Computed values

h-boron nitride, Si on the B site next to a N vacancy, at the measured lattice, charge -1, spin 1/2, about C2 symmetry, nucleus: N with 3 B at 1.40 to 1.44 Å, 2.76 Å from the atom with the most spin, mean of 2 alike
functional: HSE
smallest-magnitude principal value of the ¹⁴N hyperfine tensor: 1.37 MHz
nitrogen-14 hyperfine interaction tensor eigenvalue with the middle absolute value: 1.71 MHz
¹⁴N hyperfine A-tensor eigenvalue with the largest absolute value: 5.40 MHz
core spin-polarisation contribution to the ¹⁴N Fermi contact term: -0.76 MHz

AlN (aluminum nitride), Zn on the Al site next to Zn on the Al site, charge 0, spin 1, about Cs symmetry, nucleus: N with 3 Al at 1.90 Å and 1 Zn at 2.30 Å, 3.16 Å from the atom with the most spin
functional: HSE
remark: sensitive to the k-mesh
smallest-magnitude principal value of the ¹⁴N hyperfine tensor: -5.39 MHz
nitrogen-14 hyperfine interaction tensor eigenvalue with the middle absolute value: -5.73 MHz
¹⁴N hyperfine A-tensor eigenvalue with the largest absolute value: 41.0 MHz
core spin-polarisation contribution to the ¹⁴N Fermi contact term: -15.6 MHz

GaN (gallium nitride), Cd on the Ga site next to Mg on the Ga site, charge 0, spin 1, about Cs symmetry, nucleus: N with 2 Ga at 1.92 Å, 1 Mg at 2.06 Å and 1 Cd at 2.21 Å, with the most spin
functional: HSE
smallest-magnitude principal value of the ¹⁴N hyperfine tensor: -3.24 MHz
nitrogen-14 hyperfine interaction tensor eigenvalue with the middle absolute value: -6.51 MHz
¹⁴N hyperfine A-tensor eigenvalue with the largest absolute value: 37.6 MHz
core spin-polarisation contribution to the ¹⁴N Fermi contact term: -16.0 MHz